Calculated properties

We ran r²SCAN shifted to the HSE06 gap on Ca1 Mo1 N3 (space group C2/m) and found that its refractive index n (λ → ∞) is 2.91, its ion-clamped dielectric constant is 8.47, its n(589 nm) is 2.82, its birefringence Δn at long wavelengths is 0.772, its birefringence (λ = 589 nm) is 0.664 and its E_onset (direct absorption, α = 1/μm) is 1.76 eV.
When C12H12N2O2S2Zn (space group Fdd2) is calculated with r²SCAN+rVV10, the formation energy relative to the convex hull is 209 meV atom⁻¹, the E_coh is 4.83 eV per atom and the calculated density is 1.84 g/cm3.
We ran r2SCAN meta-GGA on Zr4C2Te (space group R-3m) and found that its magnetization is 0.033 T and its spin polarization ratio at the Fermi level is 64 %.
We ran r2SCAN meta-GGA on Al1 Mg11 Sr1 (space group C2/m) and found that its elastic stiffness C46 is -0.6 GPa.
When Ir1 Ni1 Ti4 (space group P4/mmm) is calculated with r2SCAN meta-GGA, the per-atom electron population of the occupied Ti(3d) states is 2.9, the band center ε_3d − EF of occupied Ti states is -1.67 eV, the per-atom electron population of the occupied Ni(3d) states is 8.8, the band center ε_3d − EF of occupied Ni states is -2.51 eV, the per-atom electron population of the occupied Ir(5d) states is 8.0 and the band center ε_5d − EF of occupied Ir states is -3.72 eV.
We ran r2SCAN meta-GGA on C1 Co1 Sr1 (space group P21/c) and found that its elastic stiffness C44 is 77.7 GPa, its elastic stiffness C55 is 51.5 GPa, its elastic stiffness C66 is 42.1 GPa, its elastic stiffness C15 is -12.7 GPa, its elastic stiffness C25 is -10.3 GPa and its elastic stiffness C35 is -44.5 GPa.
We ran r2SCAN meta-GGA on Mg2AgIn (space group I4/mmm) and found that its Bader volume averaged over Mg sites is 7.0 Å3, its Bader volume averaged over Ag sites is 30.9 Å3 and its Bader volume averaged over In sites is 35.9 Å3.
When Cd4 Li1 Rh3 (space group I4/mmm) is calculated with r2SCAN meta-GGA, the optical reflectivity R at 450 nm is 46 %, the optical reflectivity R at 550 nm is 54 %, the optical reflectivity R at 633 nm is 60 % and the optical reflectivity R at 650 nm is 61 %.
We ran r2SCAN meta-GGA on NaZn(CO3)(OH) (space group Pc) and found that its G-modulus is 20.8 GPa, its modulus of elasticity in tension is 55.7 GPa, its Poisson's ratio ν is 0.34, its calculated density is 3.28 g/cm3, its hydrostatic bulk modulus is 57.8 GPa and its universal anisotropy is 0.94.
Experimentally, Cu1 O1 Se1 Y1 (P4/nmm) has an optical gap of 2.58 eV (polycrystal, bulk sample). When Cu1 O1 Se1 Y1 (space group P4/nmm) is calculated with HSE06 hybrid DFT, the theoretical direct band gap is 2.43 eV and the theoretical band gap in the presence of spin-orbit coupling is 2.37 eV.
We ran r2SCAN meta-GGA on F4 Pd1 Tl2 (space group I4/mmm) and found that its energy offset ΔE to the next same-spin valence band is 0.22 eV.
When Al1 Ge1 O5 Y1 (space group Pbam) is calculated with r2SCAN meta-GGA, the mean Bader charge on yttrium atoms is 2.28 e, the mean Bader charge on aluminum atoms is 2.59 e, the mean Bader charge on germanium atoms is 2.51 e and the mean Bader charge on oxygen atoms is -1.48 e.